First-principles data

| Compound | Functional | Remark | Electronic dielectric constant | Static relative permittivity |
|---|---|---|---|---|
| amorphous In74Ga26 oxide | r2SCAN+rVV10 | a learned potential made the glass | 4.29 | 16.3 |
| glassy Al<sub>2</sub>O<sub>3</sub>–SiO<sub>2</sub>–Y<sub>2</sub>O<sub>3</sub>–P<sub>2</sub>O<sub>5</sub> (23.1 mol% Al<sub>2</sub>O<sub>3</sub>, 46.2 mol% SiO<sub>2</sub>, 20 mol% Y<sub>2</sub>O<sub>3</sub>, 10.8 mol% P<sub>2</sub>O<sub>5</sub>) | r2SCAN+rVV10 | a learned potential made the glass | 2.74 | 8.11 |
| amorphous Ta50Bi34Ti16 oxide | r2SCAN+rVV10 | a learned potential made the glass | 4.90 | 30.4 |
| amorphous Ge32Se25Te24S19 | r2SCAN+rVV10 | a learned potential made the glass | 8.35 | 13.1 |
| glassy Hf<sub>0.76</sub>Y<sub>0.18</sub>La<sub>0.06</sub>O<sub>1.28</sub>N<sub>0.4</sub> | r2SCAN+rVV10 | a learned potential made the glass | 4.88 | 21.8 |
| amorphous Zn73Si27 oxide | r2SCAN+rVV10 | a learned potential made the glass | 3.27 | 9.68 |
| amorphous In42Zn35Ga23 oxide | r2SCAN+rVV10 | a learned potential made the glass | 4.31 | 14.8 |
| amorphous Hf84Mg16 oxide | r2SCAN+rVV10 | a learned potential made the glass | 4.23 | 20.1 |
| glassy Ta<sub>2</sub>O<sub>5</sub>–BaO–Al<sub>2</sub>O<sub>3</sub> (38.5 mol% Ta<sub>2</sub>O<sub>5</sub>, 46.2 mol% BaO, 15.4 mol% Al<sub>2</sub>O<sub>3</sub>) | r2SCAN+rVV10 | a learned potential made the glass | 3.48 | 13.3 |
| amorphous Ge25Ga20As6Se49 | r2SCAN+rVV10 | a learned potential made the glass | 9.91 | 17.5 |
| glassy ZnO–Ga<sub>2</sub>O<sub>3</sub>–In<sub>2</sub>O<sub>3</sub>–Al<sub>2</sub>O<sub>3</sub> (49.6 mol% ZnO, 22.6 mol% Ga<sub>2</sub>O<sub>3</sub>, 17.3 mol% In<sub>2</sub>O<sub>3</sub>, 10.5 mol% Al<sub>2</sub>O<sub>3</sub>) | r2SCAN+rVV10 | a learned potential made the glass | 3.76 | 12.2 |
| glassy Al<sub>2</sub>O<sub>3</sub>–HfO<sub>2</sub> (34.2 mol% Al<sub>2</sub>O<sub>3</sub>, 65.8 mol% HfO<sub>2</sub>) | r2SCAN+rVV10 | a learned potential made the glass | 3.64 | 13.7 |
| glassy Al<sub>2</sub>O<sub>3</sub>–K<sub>2</sub>O–SiO<sub>2</sub>–SrO (44.6 mol% Al<sub>2</sub>O<sub>3</sub>, 20.7 mol% K<sub>2</sub>O, 26.4 mol% SiO<sub>2</sub>, 8.3 mol% SrO) | r2SCAN+rVV10 | a learned potential made the glass | 2.38 | 7.22 |
| glassy Ga<sub>17</sub>Sb<sub>27</sub>Te<sub>50</sub>Se<sub>6</sub> (at.%) | r2SCAN+rVV10 | a learned potential made the glass | 14.8 | 37.1 |
| amorphous Ge25Sb20Se55 | r2SCAN+rVV10 | a learned potential made the glass | 9.80 | 18.9 |
| glassy Sn<sub>15</sub>Sb<sub>33</sub>Se<sub>52</sub> (at.%) | r2SCAN+rVV10 | a learned potential made the glass | 14.3 | 44.7 |
| glassy SiO<sub>2</sub>–Li<sub>2</sub>O (83.7 mol% SiO<sub>2</sub>, 16.3 mol% Li<sub>2</sub>O) | r2SCAN+rVV10 | a learned potential made the glass | 2.22 | 5.15 |
| glassy H<sub>42</sub>Si<sub>58</sub> (1.776 g/cm3) | r2SCAN+rVV10 | a learned potential made the glass | 8.12 | 9.63 |
| glassy SiO<sub>2</sub>–CaO–P<sub>2</sub>O<sub>5</sub> (52.6 mol% SiO<sub>2</sub>, 42.1 mol% CaO, 5.3 mol% P<sub>2</sub>O<sub>5</sub>) | r2SCAN+rVV10 | a learned potential made the glass | 2.58 | 7.32 |
| glassy In<sub>2</sub>O<sub>3</sub>-SnO<sub>2</sub>-Ga<sub>2</sub>O<sub>3</sub> (molar ratio 69.9:23:7.1) | r2SCAN+rVV10 | a learned potential made the glass | 4.46 | 16.3 |
| amorphous Al77Y23 oxide | r2SCAN+rVV10 | a learned potential made the glass | 3.04 | 11.0 |
| glassy Ge<sub>8</sub>Si<sub>36</sub>Se<sub>56</sub> (at.%) | r2SCAN+rVV10 | a learned potential made the glass | 6.15 | 8.17 |
| glassy HfO<sub>2</sub>–SiO<sub>2</sub> (68 mol% HfO<sub>2</sub>, 32 mol% SiO<sub>2</sub>) | r2SCAN+rVV10 | a learned potential made the glass | 3.64 | 13.6 |
| glassy C<sub>8</sub>H<sub>5</sub>N<sub>29</sub>Si<sub>58</sub> (2.353 g/cm3) | r2SCAN+rVV10 | a learned potential made the glass | 8.09 | 11.6 |